PbZrSn2O8 (#35) / PBE0 (remark: doubtful: it includes the strain energy of another functional's geometry) / formation energy referenced to the Cmmm phases of PbSn3O8 and PbZr3O8: 9.720 meV per atom